Formula & Theory & Remark & Result \\
\hline
S diffusing along the (20-21)[1-210] STGB of hcp Ru & RPBE & the same calculation in r2SCAN missed its lab check & Q ∥ [1-210] (incl. any defect formation) 1.96 eV; Q ∥ [10-1-4] (incl. any defect formation) 3.83 eV; change in diffusion activation energy from bulk to boundary (direction of lowest activation energy) -0.81 eV; activation energy in the easiest direction minus the bulk value, plus the segregation energy -2.23 eV \\
H diffusion in bulk Ir & rev-vdW-DF2 & the same calculation in r2SCAN missed its lab check & Qd, including any defect formation 0.31 eV \\